DFT results

With r2SCAN meta-GGA, we obtain for trigonal YSiBO<sub>5</sub> (P3<sub>1</sub>21, No. 152) an electron effective mass for density of states calculations of 2.9 mₑ, an effective density of states at the conduction band edge at room temperature of 1.2e+20 cm^-3, an energy separation between the two lowest conduction bands of 0.00 eV, a valence-band hole effective mass of 1.4 mₑ, a hole DOS effective mass of 2.9 mₑ and a N<sub>V</sub> (300 K) of 1.3e+20 cm^-3.
With r2SCAN meta-GGA, we obtain for rhombohedral Na<sub>3</sub>PO<sub>3</sub>S (R3c, No. 161) an electron effective mass for density of states calculations of 0.43 mₑ, an effective density of states at the conduction band edge at room temperature of 7e+18 cm^-3, an energy separation between the two lowest conduction bands of 1.80 eV, a valence-band hole effective mass of 5.8 mₑ, a hole DOS effective mass of 17 mₑ and a N<sub>V</sub> (300 K) of 1.7e+21 cm^-3.